Calculated properties

compound, space group, system, theory, density of states N(E) averaged over approximately E_F ± 0.4 eV [states/eV per atom]
YNiZn4, P-6m2, "Ga-for-Zn substitution (8-fold site), Ga doping level: 8.33%", r2SCAN meta-GGA, 0.472